First-principles data

an isolated pair of neutral O and Pt atoms, lowest electronic state found, relative to the separate atoms by scalar-relativistic LDA (remark: not checked against measurements) => interaction energy (0.2 Å apart) 9721.9 eV, interaction energy (0.25 Å apart) 5995.8 eV, interaction energy (0.3 Å apart) 3880.4 eV, interaction energy (0.35 Å apart) 2590.9 eV, interaction energy (0.4 Å apart) 1794.0 eV, interaction energy (0.45 Å apart) 1280.9 eV
manganese–yttrium neutral-atom pair in isolation, lowest electronic state found, relative to the separate atoms by scalar-relativistic LDA (remark: not checked against measurements) => interaction energy (0.6 Å apart) 897.8 eV, interaction energy (0.7 Å apart) 521.2 eV, interaction energy (0.8 Å apart) 294.5 eV, interaction energy (0.9 Å apart) 168.6 eV, interaction energy (1 Å apart) 98.49 eV, interaction energy (1.1 Å apart) 57.91 eV
sulfur–zinc neutral-atom pair in isolation, lowest electronic state found, relative to the separate atoms by scalar-relativistic Hartree-Fock (remark: not checked against measurements) => interaction energy (1.8 Å apart) 1.187 eV, interaction energy (2 Å apart) -0.214 eV
an isolated pair of neutral Mn and Cu atoms, lowest electronic state found, relative to the separate atoms by scalar-relativistic ωB97M-V (remark: not checked against measurements) => interaction energy (0.25 Å apart) 7803.6 eV, interaction energy (0.3 Å apart) 5043.1 eV, interaction energy (0.35 Å apart) 3442.2 eV, interaction energy (0.4 Å apart) 2433.1 eV, interaction energy (0.45 Å apart) 1674.0 eV, interaction energy (0.5 Å apart) 1170.0 eV
lithium–cadmium neutral-atom pair in isolation, lowest electronic state found, relative to the separate atoms by scalar-relativistic ωB97M-V (remark: not checked against measurements) => interaction energy (0.8 Å apart) 76.60 eV, interaction energy (0.9 Å apart) 49.14 eV, interaction energy (1 Å apart) 32.09 eV, interaction energy (1.1 Å apart) 21.51 eV, interaction energy (1.2 Å apart) 14.83 eV, interaction energy (1.3 Å apart) 10.47 eV
yttrium–rhenium neutral-atom pair in isolation, lowest electronic state found, relative to the separate atoms by scalar-relativistic PBE0 (remark: not checked against measurements) => interaction energy (0.35 Å apart) 9865.0 eV, interaction energy (0.4 Å apart) 6778.3 eV, interaction energy (0.45 Å apart) 4764.3 eV, interaction energy (0.5 Å apart) 3369.5 eV, interaction energy (0.6 Å apart) 1774.6 eV, interaction energy (0.7 Å apart) 1013.2 eV
zirconium–antimony neutral-atom pair in isolation, lowest electronic state found, relative to the separate atoms by scalar-relativistic PBE0 (remark: not checked against measurements) => interaction energy (2.4 Å apart) -2.476 eV
krypton–technetium neutral-atom pair in isolation, lowest electronic state found, relative to the separate atoms by scalar-relativistic ωB97M-V (remark: not checked against measurements) => interaction energy (0.3 Å apart) 9580.2 eV, interaction energy (0.35 Å apart) 6405.6 eV, interaction energy (0.4 Å apart) 4508.0 eV, interaction energy (0.45 Å apart) 3257.4 eV, interaction energy (0.5 Å apart) 2322.3 eV, interaction energy (0.6 Å apart) 1263.8 eV
iodine–rhenium neutral-atom pair in isolation, lowest electronic state found, relative to the separate atoms by scalar-relativistic ωB97M-V (remark: not checked against measurements; lacks spin-orbit coupling, which matters here) => interaction energy (2 Å apart) 2.209 eV, interaction energy (2.2 Å apart) -0.790 eV, interaction energy (2.4 Å apart) -1.803 eV
potassium–technetium neutral-atom pair in isolation, lowest electronic state found, relative to the separate atoms by scalar-relativistic r²SCAN (remark: not checked against measurements) => interaction energy (0.6 Å apart) 841.9 eV, interaction energy (0.7 Å apart) 510.4 eV, interaction energy (0.8 Å apart) 308.2 eV
scandium–cobalt neutral-atom pair in isolation, lowest electronic state found, relative to the separate atoms by scalar-relativistic r²SCAN (remark: not checked against measurements) => interaction energy (0.2 Å apart) 10566.7 eV, interaction energy (0.25 Å apart) 6488.3 eV, interaction energy (0.3 Å apart) 4154.4 eV, interaction energy (0.35 Å apart) 2787.9 eV, interaction energy (0.4 Å apart) 1959.2 eV, interaction energy (0.45 Å apart) 1429.2 eV
sodium–chromium neutral-atom pair in isolation, lowest electronic state found, relative to the separate atoms by scalar-relativistic CCSD(T) (remark: not checked against measurements) => interaction energy (0.45 Å apart) 769.5 eV, interaction energy (0.5 Å apart) 556.1 eV, interaction energy (0.6 Å apart) 313.4 eV, interaction energy (0.7 Å apart) 194.3 eV, interaction energy (0.8 Å apart) 129.2 eV, interaction energy (0.9 Å apart) 87.16 eV